Simulation summary

crystal & symmetry & theory & remark & top zone-centre optical mode [cm-1] \\
\hline
CoFeTa4 & I422 & EAM (force field) & without LO-TO splitting & 304 \\